Calculated properties

We ran r2SCAN on ordered Ge$_{0.25}$Si$_{0.75}$O$_{2}$ (space group Immm) ((010) in-plane biaxial strain of +1.5%) and found that its volume is 8 A^3/atom.